Calculated properties

rev-vdW-DF2 predicts that BO on Si-terminated C54-TiSi2(111) has a shortest adsorbate-to-substrate B–Ti bond distance of 2.27 angstrom, a shortest adsorbate-to-substrate B–Si bond distance of 2.29 angstrom and a B–O bond distance in the adsorbate of 1.24 angstrom. rev-vdW-DF2 predicts that BC* on γ-TiAl(110) with Al termination has a shortest adsorbate-to-substrate B–Ti bond distance of 2.15 angstrom, a shortest adsorbate-to-substrate B–Al bond distance of 2.30 angstrom, a shortest adsorbate-to-substrate C–Al bond distance of 2.10 angstrom, a shortest adsorbate-to-substrate C–Ti bond distance of 2.13 angstrom and a B–C bond distance in the adsorbate of 1.56 angstrom. r²SCAN+rVV10 gives B2H6 on the Ti-ended clean TiN(111) slab (coverage 1.08 per nm², reacted: split into 2 × BH2 (on Ti) and 2 × H (on Ti), 4 B-H bonds opened) (remark: may include a change of the slab's magnetic state; the slab's magnetism is unchecked; the slab's magnetism is probably much exaggerated) a shortest B(adsorbate)-Ti(surface) bond length of 2.08 angstrom and a shortest H(adsorbate)-Ti(surface) bond length of 1.89 angstrom.